Computed values

crystal; space group; theory; result
Pb2SSe; P3m1; DFT-r2SCAN; formation energy -0.55 eV per atom
F₆PbSr; R3̄, rhombohedral; DFT-HSE06; computed band gap 4.93 eV